Q: What does r²SCAN give for tetragonal Ba2AgInO4 (P4/mmm, No. 123)?
A: The pressure coefficient of the band gap dE_g/dP is 9.7 meV/GPa, the calculated derivative of the band gap with respect to ln V is -0.86 eV, the calculated V(∂E_g^dir/∂V) is -6.78 eV and the incompressibility K is 88.3 GPa.

Q: What does r²SCAN give for monoclinic Zn2MoO4(SeO3) (P2_1, No. 4)?
A: The pressure coefficient of the band gap dE_g/dP is -38.3 meV/GPa, the calculated derivative of the band gap with respect to ln V is 1.65 eV, the calculated V(∂E_g^dir/∂V) is 1.75 eV and the incompressibility K is 43.1 GPa.

Q: What does r2SCAN+U give for monoclinic Mn2WO5 (C2/c, No. 15)?
A: The pressure coefficient of the band gap dE_g/dP is -33.4 meV/GPa, the calculated derivative of the band gap with respect to ln V is 4.91 eV, the calculated V(∂E_g^dir/∂V) is 4.91 eV, the logarithmic volume derivative of the magnetic moment is 0.12 and the incompressibility K is 147 GPa.

Q: What does r2SCAN+U give for LiFeP3O9 (P212121)?
A: The pressure coefficient of the band gap dE_g/dP is -21.5 meV/GPa, the calculated derivative of the band gap with respect to ln V is 1.65 eV, the calculated V(∂E_g^dir/∂V) is 1.58 eV, the logarithmic volume derivative of the magnetic moment is 0.00 and the incompressibility K is 76.7 GPa.

Task: estimate the r2SCAN+rVV10 result for triclinic Sb8Se9S3 (P-1, No. 2).
Answer: pressure coefficient of the band gap dE_g/dP -25.8 meV/GPa, calculated derivative of the band gap with respect to ln V 0.61 eV, calculated V(∂E_g^dir/∂V) 0.74 eV and incompressibility K 23.7 GPa

Q: What does r2SCAN+rVV10 give for ZrMo2O8 (P-31c)?
A: The pressure coefficient of the band gap dE_g/dP is -7.5 meV/GPa, the calculated derivative of the band gap with respect to ln V is 0.21 eV, the calculated V(∂E_g^dir/∂V) is -0.16 eV and the incompressibility K is 27.4 GPa.
As measured, it has a bulk modulus of 17 GPa (α).

Task: estimate the r2SCAN+rVV10 result for triclinic RuMo2Te4 (P-1, No. 2).
Answer: pressure coefficient of the band gap dE_g/dP -69.4 meV/GPa, calculated derivative of the band gap with respect to ln V 3.23 eV, calculated V(∂E_g^dir/∂V) 1.62 eV and incompressibility K 46.6 GPa

Task: estimate the r²SCAN result for rhombohedral CaZr(SO4)3 (R3c, No. 161).
Answer: pressure coefficient of the band gap dE_g/dP 70.9 meV/GPa, calculated derivative of the band gap with respect to ln V -5.25 eV, calculated V(∂E_g^dir/∂V) -5.33 eV and incompressibility K 74.0 GPa

Task: estimate the r²SCAN result for trigonal CaAl12Si4O27 (P-3, No. 147).
Answer: pressure coefficient of the band gap dE_g/dP 46.2 meV/GPa, calculated derivative of the band gap with respect to ln V -10.4 eV, calculated V(∂E_g^dir/∂V) -11.6 eV and incompressibility K 225 GPa

Q: What does r²SCAN give for orthorhombic YCrSe3 (Pnma, No. 62)?
A: The pressure coefficient of the band gap dE_g/dP is -46.3 meV/GPa, the calculated derivative of the band gap with respect to ln V is 2.98 eV, the calculated V(∂E_g^dir/∂V) is 2.98 eV, the logarithmic volume derivative of the magnetic moment is 0.39 and the incompressibility K is 64.3 GPa.

Q: What does r2SCAN+rVV10 give for CaSc2Te4 (Imma)?
A: The pressure coefficient of the band gap dE_g/dP is -60.9 meV/GPa, the calculated derivative of the band gap with respect to ln V is 2.51 eV, the calculated V(∂E_g^dir/∂V) is 2.51 eV and the incompressibility K is 41.3 GPa.

Task: estimate the r2SCAN+rVV10 result for orthorhombic Ba3GaS4Cl (Pnma, No. 62).
Answer: pressure coefficient of the band gap dE_g/dP -3.1 meV/GPa, calculated derivative of the band gap with respect to ln V 0.14 eV, calculated V(∂E_g^dir/∂V) 0.14 eV and incompressibility K 45.1 GPa

Q: What does r2SCAN+U+rVV10 give for CdCl2-type NiCl2 (R-3m)?
A: The pressure coefficient of the band gap dE_g/dP is -20.2 meV/GPa, the calculated derivative of the band gap with respect to ln V is 0.50 eV, the calculated V(∂E_g^dir/∂V) is 0.14 eV, the logarithmic volume derivative of the magnetic moment is 0.02 and the incompressibility K is 24.6 GPa.
Experiment gives it a bulk modulus of 25.3 GPa.

Task: estimate the r2SCAN+U result for orthorhombic Ba2Sm2Fe4O11 (Cmmm, No. 65) (remark: 4f levels left out; 4f moments left out).
Answer: pressure coefficient of the band gap dE_g/dP -7.1 meV/GPa, calculated derivative of the band gap with respect to ln V 1.13 eV, logarithmic volume derivative of the magnetic moment 0.14 and incompressibility K 160 GPa

Q: What does r²SCAN give for cubic CdRh2O4 (Fd-3m, No. 227)?
A: The pressure coefficient of the band gap dE_g/dP is 9.5 meV/GPa, the calculated derivative of the band gap with respect to ln V is -1.79 eV, the calculated V(∂E_g^dir/∂V) is -1.81 eV and the incompressibility K is 189 GPa.

Task: estimate the r²SCAN result for CaNbO2N (Pmc21).
Answer: pressure coefficient of the band gap dE_g/dP -44.7 meV/GPa, calculated derivative of the band gap with respect to ln V 6.35 eV, calculated V(∂E_g^dir/∂V) 6.00 eV and incompressibility K 142 GPa

Task: estimate the r²SCAN result for rhombohedral CaIn2TiO6 (R3, No. 146).
Answer: pressure coefficient of the band gap dE_g/dP 35.3 meV/GPa, calculated derivative of the band gap with respect to ln V -5.72 eV, calculated V(∂E_g^dir/∂V) -5.76 eV and incompressibility K 162 GPa

Q: What does r²SCAN give for tetragonal MgCdS2 (P-4m2, No. 115)?
A: The pressure coefficient of the band gap dE_g/dP is 57.3 meV/GPa, the calculated derivative of the band gap with respect to ln V is -3.44 eV, the calculated V(∂E_g^dir/∂V) is -3.44 eV and the incompressibility K is 60.0 GPa.

Task: estimate the r²SCAN result for HgCr2S4 (Fd-3m).
Answer: pressure coefficient of the band gap dE_g/dP -21.4 meV/GPa, calculated derivative of the band gap with respect to ln V 1.90 eV, calculated V(∂E_g^dir/∂V) 2.13 eV, logarithmic volume derivative of the magnetic moment 0.39 and incompressibility K 88.7 GPa

Task: estimate the r²SCAN result for tetragonal zinc nitride fluoride (I-42d, No. 122).
Answer: pressure coefficient of the band gap dE_g/dP 1.1 meV/GPa, calculated derivative of the band gap with respect to ln V -0.10 eV, calculated V(∂E_g^dir/∂V) 0.56 eV and incompressibility K 91.9 GPa

Task: estimate the r²SCAN result for dipotassium rhodizonate (KC3O3).
Answer: pressure coefficient of the band gap dE_g/dP -68.5 meV/GPa, calculated derivative of the band gap with respect to ln V 1.28 eV, calculated V(∂E_g^dir/∂V) 0.90 eV and incompressibility K 18.7 GPa

Task: estimate the r2SCAN+U result for Sr4Mn2O7 (P21/c).
Answer: pressure coefficient of the band gap dE_g/dP 13.2 meV/GPa, calculated derivative of the band gap with respect to ln V -1.39 eV, calculated V(∂E_g^dir/∂V) -1.32 eV, logarithmic volume derivative of the magnetic moment 0.21 and incompressibility K 105 GPa

Task: estimate the r²SCAN result for β-AgVO3 (Cm).
Answer: pressure coefficient of the band gap dE_g/dP -33.7 meV/GPa, calculated derivative of the band gap with respect to ln V 2.61 eV, calculated V(∂E_g^dir/∂V) 2.56 eV and incompressibility K 77.5 GPa

Task: estimate the r²SCAN result for trigonal BiSnSbO6 (P312, No. 149).
Answer: pressure coefficient of the band gap dE_g/dP 12.2 meV/GPa, calculated derivative of the band gap with respect to ln V -1.69 eV, calculated V(∂E_g^dir/∂V) -1.49 eV and incompressibility K 138 GPa